1. diamond cubic Si [Fd-3m], interstitial Si, net spin 0 μB at charge 0 and 1 μB at charge -1: HSE06 E(0/−1) - E_VBM 1.11 eV, E_CBM - E(0/−1) 0.03 eV
2. gallium arsenide, V(Ga)-Si(Ga) associate, charge -1, spin 1/2, about C1 symmetry, nucleus: As with 4 Ga at 2.45 to 2.48 Å, 4.08 Å from the atom with the most spin: PBEsol on HSE06 geometries (remark: the sign means little, as η is near 1) ⁷⁵As nuclear quadrupole coupling constant 5.84 MHz
3. N-on-O substitution near the SiO2/polar Al0.25Ga0.75N interfaces, depth 5.5 Å in a-SiO2 from interface 2 with the N face (000-1) of Al0.25Ga0.75N, site with 2 Si neighbours: TASK (remark: one site in one model; not converged with the cell's size; an unsure charge correction; the same calculation in HSE06 missed its lab check) effective electron correlation energy, U_eff, of the defect in charge state +2 1.24 eV
4. H transfer from adsorbed HCHO to the Si/Ti-terminated C54-TiSi2(131) surface (unit cell with a < b < c) to give HCO* and H*: harmonic transition-state theory on RPBE//rev-vdW-DF2 decadic logarithm of the forward rate coefficient in s⁻¹ at 200 °C 3.8, decadic logarithm of the forward rate coefficient in s⁻¹ at 300 °C 5.4, decadic logarithm of the forward rate coefficient in s⁻¹ at 400 °C 6.5, log10 of the reverse rate constant in s⁻¹ at 300 °C, per site at unit coverages 7.0, log10 of the probability of reaction per surface impingement from the gas at 300 °C 0.0
5. the reaction SiH2I2* → SiH2I* + I* on Si-terminated tetragonal MoSi2(112) precovered with 5.6 I per nm², 1.24 nm² cell: RPBE//rev-vdW-DF2 (remark: not checked against measurements; the surface itself rearranges; the layer rearranges into a higher form than its reference, and a lower one may exist; an adsorbed state may be short-lived; the search may have missed a lower arrangement of the layer) reaction energy with each species adsorbed separately 1.95 eV
6. ZrO2:(Ga,V) in the polar Pca2₁ phase, on 3.12% and 3.12% of cation sites respectively, cell relaxed to zero stress, single Zr30GaVO64 SQS, all units switched together via the tetragonal structure: PBEsol (remark: the same calculation in r2SCAN+rVV10 missed its lab check; real films switch at far lower fields) intrinsic coercive field from the maximum slope of the switching path, forward 7.7 MV/cm, E_c (intrinsic, max. path slope, backward) 6.4 MV/cm
7. the Σ3 (112)[1-10] symmetric tilt grain boundary in bcc W, pulled along its normal at 0 K with the lateral lattice held, 20-site bicrystal 2.7 Å across at its narrowest with boundaries 13 Å apart, 450 eV cutoff, strain counted from the clean bicrystal's length, tension positive: RPBE σ_nn(ε = 0%) 0.2 GPa, σ_nn(ε = 3%) 12.6 GPa, σ_nn(ε = 6%) 22.2 GPa, σ_nn(ε = 9%) 29.7 GPa, σ_nn(ε = 12%) 34.8 GPa, σ_nn(ε = 15%) 38.7 GPa
8. additional Cd atom in porous low-k organosilicate (SiCOH) containing two CH3 groups for every three Si, net charge +1, mean of per-cell minimum-energy sites: r2SCAN (remark: the glass is a bond-switching model) net Bader charge of Cd 0.82 e, total spin moment M_tot 1 Bohr magnetons
9. gaseous tungsten hexachloride (WCl6), W atom (bonded to 6 Cl), isolated molecule: all-electron r²SCAN ΔSCF on r²SCAN+rVV10 geometries (remark: its lab check passed, but lacked some of these elements; less sure for a transition metal in a compound) W 4f7/2 CLS relative to W coordinated to 6 F in an isolated WF6 molecule -2.75 eV
10. a-InGaZnO (In:Ga:Zn = 2:1:2), O atom (bonded to 1 In, 1 Ga and 2 Zn at 1.89 to 2.46 Å), quenched structure 6, no defects: LAK on r²SCAN geometries (remark: such values missed their lab check; a learned potential made the glass) electric quadrupole coupling constant C_Q of the O-17 nucleus -2.08 MHz
11. titanium carbide [Fm-3m], sulfur interstitial migration, S on the C site with that atom kicked out in the ground state, at the highest saddle point for 3D diffusion, where S has 2 C and 2 Ti neighbors: r2SCAN closest S-C contact 1.60 Å, closest S-Ti contact 2.07 Å, distance between the S atom and the closest C site of the perfect lattice 1.19 Å, S jump distance 1.17 Å
12. silicon carbide [F-43m], C primary knock-on atom (PKA), E_PKA = 35.7 eV, one run, T = 0 K, 184 atoms, CN = 4 (Si), initial velocity along [-0.2 -1 -0.57], 29° off the PKA→bonded neighbor vector, impact parameter b = 0.9 Å to Si 1.6 Å ahead: r²SCAN molecular dynamics time at which the potential energy reaches its maximum 46.8 fs, recoil atom displacement at peak potential energy 2.59 Å, closest approach between any two carbon atoms in the cell 1.20 Å, minimum C–Si distance reached in the cell 1.23 Å, closest approach between any two silicon atoms in the cell 2.04 Å
13. zinc oxide, Li(Zn)-Cu(Zn) associate, charge -1, spin 1/2, about Cs symmetry, nucleus: O with 3 Zn at 1.96 to 1.97 Å and 1 Cu at 2.01 Å, 2.01 Å from the atom with the most spin, mean of 2 alike: PBEsol on HSE06 geometries isotropic ¹⁷O HFCC -10.9 MHz, anisotropic ¹⁷O hyperfine coupling constant b (A∥ = a + 2b) -9.98 MHz, N↑ − N↓ in the atom's Voronoi cell 0.059 electrons
14. monoclinic zirconia, Y(Zr)-N(O) associate, -1 charge state, spin-1/2, at the O site with 4 Zr neighbors at an average distance of 2.21 Å, near-C1 symmetry: PBEsol on HSE06 geometries (remark: this charge is never the stable one) spin population summed over all N atoms 0.72 electrons, spin population summed over all O atoms 0.26 electrons, spin population summed over all Y atoms 0.03 electrons, spin population summed over all Zr atoms -0.01 electrons
15. iridium [Fm-3m], tungsten as a solute on the (111) face, (332) vicinal, no reconstruction, step B (close-packed, triangular microfacet), 12.5 Å terraces, 1 W/8.1 Å of step: PBEsol (remark: the same calculation in r2SCAN+rVV10 missed its lab check) E_terrace − E_step (total energies at the most stable site of each kind, positive if the step is preferred) 0.44 eV, change in step energy per unit length on moving W from the terrace to the step -54 meV/Å, dilute-limit Boltzmann estimate of log10(best step site occupancy/best terrace site occupancy) at 25 °C 7.4, dilute-limit Boltzmann estimate of log10(best step site occupancy/best terrace site occupancy) at 200 °C 4.6, dilute-limit Boltzmann estimate of log10(best step site occupancy/best terrace site occupancy) at 400 °C 3.3
16. amorphous InGaZnO4 with 6.9 OH per nm², gain peak (mostly the Si-H stretch of SiH2 bonded to two O; the higher in wavenumber of 2 such) in the infrared difference spectrum (after less before, reacting groups only, field normal to the surface, 20 cm-1 line width) of the step O-H* + O-SiH2(NHtBu)* → (O)2SiH2* + tBuNH2 (earlier: SiH2(NHtBu)2 binds at O-H and loses NHtBu as tBuNH2), 1.2 nm² cell: r²SCAN+rVV10 (remark: not checked against measurements; one small patch, and a learned potential made the glass; the product may have lower forms) per-cell gain in infrared absorption intensity, given as that of one equally tall line 110 km/mol
17. vanadium aluminum carbide [P6_3/mmc], nitrogen trapped by the carbon vacancy, N adjacent to 6 V: r2SCAN lowest of the three local vibrational mode energies of N (host atoms fixed) 68 meV, intermediate ħω of the three localized N modes in a rigid host lattice 74 meV, highest vibrational mode energy ħω of N (host atoms fixed) 74 meV
18. hydroxylated α-Al2O3(0001), with 15.3 bridging OH per nm², band of the bend of OH bonded to two Al and Zn (the 3rd highest in wavenumber of 3 such; 2 modes per cell) at the reacting site after the step O-SiMe3* + ZnEt2 → O-ZnEt* + SiMe3Et (earlier: SiMe3(NMe2) binds at O-H and loses NMe2 as HNMe2), 1.4 nm² cell: r²SCAN+rVV10 (remark: not checked against measurements; the product may have lower forms) infrared intensity per cell for polarization perpendicular to the surface 88 km/mol
19. zinc-blende InP [F-43m], S on P's site next to a vacancy of P, charge +1, spin 1/2, about C1 symmetry, nucleus: P with 4 In at 2.54 to 2.58 Å, 6.43 Å from the atom with the most spin: r²SCAN on HSE06 geometries (remark: this charge is never the stable one) N↑ − N↓ in the atom's Voronoi cell 0.056 electrons
20. carbon [Fd-3m], Os(C) center, charge -1, spin 1/2, about C3v symmetry, nucleus: C with 4 C at 1.49 to 1.56 Å, 2.7 Å from the atom with the most spin, mean of 3 alike: DD-PBE0 on HSE06 geometries isotropic ¹³C hyperfine coupling constant 15.4 MHz, b(¹³C) (where A∥ = a + 2b) 1.17 MHz, N↑ − N↓ in the atom's Voronoi cell 0.022 electrons
21. Si-O scission of Si(C6H5)(OH)2-OSiH3 by H2O in pure water, modelling a low-k film or a silane-derived monolayer, microsolvated by 3 additional waters, in pure water, associative channel: LC-ωPBE-D3(BJ)/SMD//B3LYP-D4 (remark: this method missed its lab check) Gibbs free energy of the reactant complex relative to the separated reactants at 25 °C 7.4 kJ/mol, Gibbs free energy of the first transition state (Si-O bond formation) relative to the separated reactants at 25 °C 50.8 kJ/mol, Gibbs free energy of the first intermediate (adduct) relative to the separated reactants at 25 °C 48.0 kJ/mol, Gibbs free energy of the second transition state (H transfer) relative to the separated reactants at 25 °C 82.3 kJ/mol, G_rel of intermediate 2 (adduct, 25 °C, reference: reactants at infinite separation) 83.7 kJ/mol, Gibbs energy ΔG of the post-reactive complex relative to the reactants at infinite separation (25 °C) 24.4 kJ/mol
22. alpha-quartz silica, Sn(Si)-Ge(Si) associate, total magnetization (μB): 1 for q = -1, 0 for q = -2: r²SCAN + one-dimensional multiphonon theory with HSE06 coupling (remark: the same atoms are lower as another defect; the repulsion is overstated; such values missed their lab check badly, and real capture can be far faster) σ_n (direct multiphonon, 300 K, q = -1) 2.1e-18 cm²
23. HZO [Pc], V(O)-Al(Zr) associate, polar orthorhombic phase, Hf and Zr in alternate (001) planes, charge 0, spin 1/2, on the O site with 2 Hf and 2 Zr at a mean 2.19 Å, about C1 symmetry, nucleus: Al with 6 O at 1.90 to 2.14 Å, part of the defect, 3.8 Å from the atom with the most spin: PBEsol on HSE06 geometries e²qQ/h of ²⁷Al -4.12 MHz, N↑ − N↓ in the atom's Voronoi cell 0.003 electrons
24. one Br atom on free-standing graphene with a divacancy whose 4 rim atoms are replaced by O: rev-vdW-DF2 on r²SCAN+rVV10 geometries (remark: barely checked against measurements) E(host) + E(free atom) − E(host + atom) at the lowest-energy site 1.46 eV, adsorption energy referenced to ½ Br2, at the deepest site -0.23 eV, relative stability vs an adatom on the pristine sheet at the deepest site (negative = more stable) -0.60 eV